{"compound": "Mo(CO)* on N-precovered Mo(110), 10.7 N nm⁻²", "system": "1.12 nm² cell", "method": "rev-vdW-DF2", "remark": "the surface itself rearranges; the layer has a lower arrangement that the search missed", "shortest adsorbate-surface Mo-Mo bond length [Å]": 2.61, "d(Mo–C) in the adsorbate [Å]": 2.09, "d(C–O) in the adsorbate [Å]": 1.15}
{"compound": "Mo(NH₂)Cl₃ adsorbed on the Mo/N-terminated (001) surface of β-Mo₂N", "method": "rev-vdW-DF2", "shortest adsorbate-surface Mo-Mo bond length [Å]": 2.84, "closest Cl(ads)–Mo(surf) contact [Å]": 2.49, "closest N(ads)–Mo(surf) contact [Å]": 2.15, "d_max(Mo-Cl) within the adsorbate [Å]": 2.43, "d(Mo–N) in the adsorbate [Å]": 2.08, "d(N–H) in the adsorbate [Å]": 1.03}